| formula | system | functional | distance from V to Si (the 4 nearest Si) [Å] | stretching force constant between V and Si (the 4 nearest Si) [eV/Å²] | distance from V to Si (the 5th to 10th nearest Si) [Å] | stretching force constant between V and Si (the 5th to 10th nearest Si) [eV/Å²] |
|---|---|---|---|---|---|---|
| Si | vanadium at an interstitial site, q = +2, spin state 2S = 3 | HSE06 hybrid DFT | 2.47 | 4.8 | 2.75 | 2.4 |